Q: What does r²SCAN give for an O atom (bonded to 2 In and 2 Zn; 2.86 Å from the defect) at an O vacancy holding one H (charge +1; as H on metal; the missing O was bonded to 2 In and 2 Zn; nearest metals Zn at 1.9 Å, In at 2.2 Å, In at 2.4 Å, Zn at 2.7 Å and Zn at 3.6 Å) in amorphous indium zinc oxide with an atomic In:Zn ratio of 1:5 (remark: such values missed their lab check; a learned potential made the glass)?
A: The ¹⁷O C_Q is 2.42 MHz and the EFG asymmetry parameter η is 0.10.

Task: estimate the LAK on r2SCAN geometries result for an O atom (bonded to 4 In at 2.12 to 2.33 Å) in amorphous indium gallium oxide with an atomic In:Ga ratio of 1:1 (quenched, defect-free, sample ID 6) (remark: such values missed their lab check; a learned potential made the glass).
Answer: ¹⁷O C_Q 0.47 MHz

Q: What does LAK on r2SCAN geometries give for an O atom (bonded to 1 In and 2 Ga; to 2 In and 2 Ga without the defect; 2.52 Å from the defect) at an O vacancy (charge +2; the missing O was bonded to 3 Ga; nearest metals Ga at 2.2 Å, Ga at 2.5 Å, Ga at 2.6 Å, Ga at 2.8 Å and Ga at 3.1 Å) in amorphous indium gallium oxide with an atomic In:Ga ratio of 2:1 (remark: such values missed their lab check; a learned potential made the glass; the structure isn't a minimum in HSE06)?
A: The ¹⁷O C_Q is 4.83 MHz.

Task: estimate the r²SCAN result for an O atom (bonded to 4 In; 3.28 Å from the defect) at an O vacancy holding one H (charge +1; as H on metal; the missing O was bonded to 2 In and 2 Zn; nearest metals Zn at 1.9 Å, Zn at 2.0 Å, In at 2.2 Å, In at 2.4 Å and Ga at 3.3 Å) in amorphous phase of In-Ga-Zn-O with 5:1:3 cation stoichiometry (remark: such values missed their lab check; a learned potential made the glass).
Answer: ¹⁷O C_Q -2.94 MHz and EFG asymmetry parameter η 0.79

Task: estimate the LAK on r2SCAN geometries result for an O atom (bonded to 1 Ga and 2 Zn; to 1 Ga and 3 Zn without the defect; 3.34 Å from the defect) at an O vacancy (charge +2; the missing O was bonded to 1 In, 2 Ga and 1 Zn; nearest metals Ga at 2.1 Å, Ga at 2.3 Å, In at 2.7 Å, Ga at 3.0 Å and Zn at 3.0 Å) in amorphous phase of In-Ga-Zn-O with 2:1:1 cation stoichiometry (remark: such values missed their lab check; a learned potential made the glass; includes a lasting rearrangement of the glass).
Answer: ¹⁷O C_Q 5.12 MHz

Q: What does LAK on r2SCAN geometries give for an O atom (bonded to 1 In and 2 Ga; 2.87 Å from the defect) at interstitial H (charge +1; as a hydroxyl; nearest metals Ga at 2.2 Å, Ga at 2.4 Å, Ga at 2.7 Å, Ga at 2.7 Å and Ga at 2.8 Å) in amorphous indium gallium oxide with an atomic In:Ga ratio of 1:2 (remark: such values missed their lab check; a learned potential made the glass; includes a lasting rearrangement of the glass)?
A: The ¹⁷O C_Q is 4.89 MHz.

Task: estimate the LAK on r2SCAN geometries result for an O atom (bonded to 2 In, 1 Ga and 1 Zn; 2.75 Å from the defect) at an O vacancy holding one H (charge -1; as H on metal; the missing O was bonded to 2 In and 1 Ga; nearest metals Ga at 2.0 Å, In at 2.4 Å, In at 2.4 Å, Zn at 3.1 Å and Ga at 3.1 Å) in amorphous In-Ga-Zn oxide (In:Ga:Zn = 2:1:3) (remark: such values missed their lab check; a learned potential made the glass; it may ionize in a larger cell; metals trap two of the electrons, and in HSE06 such forms are almost never as stable as charge +1; includes a lasting rearrangement of the glass).
Answer: ¹⁷O C_Q -3.10 MHz

Q: What does HSE06 on r2SCAN geometries give for an O atom (bonded to 3 Ga; 3.94 Å from the defect) at interstitial H (charge +1; as a hydroxyl; nearest metals Zn at 2.4 Å, Ga at 2.6 Å, In at 2.7 Å, Ga at 2.9 Å and Ga at 3.3 Å) in amorphous phase of In-Ga-Zn-O with 1:4:1 cation stoichiometry (remark: such values missed their lab check; a learned potential made the glass)?
A: The ¹⁷O C_Q is 5.11 MHz.